Simulation summary

## Sc₂SiGeO₇ (space group Cm, #8)
revPBE results
remark: doubtful: it includes the strain energy of another functional's geometry
mixing energy relative to Sc₂Si₂O₇ and Sc₂Ge₂O₇ in the C2/m structure: 6.890 meV per atom